formula; system; functional; remark; result
amorphous In-Ga-Zn oxide (In:Ga:Zn = 2:1:3); "In atom (bonded to 4 O; to 5 O without the defect; 2.39 Å from the defect) at an O vacancy (charge +2; the missing O was bonded to 3 In and 1 Zn; nearest metals Zn at 2.1 Å, In at 2.2 Å, In at 2.4 Å, In at 2.6 Å and In at 3.5 Å)"; r2SCAN; "not checked against measurements; a learned potential made the glass; includes a lasting rearrangement of the glass; without the cell's charged background, about 0.2 eV higher per unit of positive charge; with the core hole its sign may differ"; "In 1s binding energy shift in the initial-state approximation, relative to the In mean in the pristine film 0.61 eV; change in the atom's initial-state In 1s binding energy on introducing the defect 0.36 eV"
fluorinated monoclinic HfO2(001) surface with 7.6 bridging F atoms per nm²; "F atom (bonded to Si; one of 2 alike) of intact adsorbed SiF4, areal coverage of 0.95 per square nanometer"; r²SCAN on r²SCAN+rVV10 geometries; "one of several forms of this termination; the surface is metastable, as it has a lower form; at best metastable, as a reacted form is lower"; "ground-state partial charge on F from Bader analysis -0.81 e; final-state partial charge on F from Bader analysis, including the charge of the core hole 0.01 e; gain in QTAIM electron population of the adsorbate due to the core hole (exaggerates the charge transfer) 0.13; initial-state F 1s CLS range over like atoms (max − min) 0.15 eV"
amorphous ZrF4 (a-ZrF4); reaction ZrBr2* + F* + SiBr4(g) → ZrBr3* + SiFBr3(g) at a top Zr atom (originally bonded to 6 F), 1.39 nm² slab cell; r²SCAN+rVV10; "not checked against measurements; a state may be metastable; one site of one small amorphous model"; reaction energy of ligand uptake 0.29 eV
vanadium at the Σ19 (116)[1-10] symmetric tilt boundary of body-centered cubic Mo; solute on the Mo site 0.9 Å away from the interface plane, boundary area of 0.61 nm² per solute atom; r2SCAN; this method missed its lab check; ΔE_seg (bulk Mo substitutional reference, negative = exothermic segregation) -0.12 eV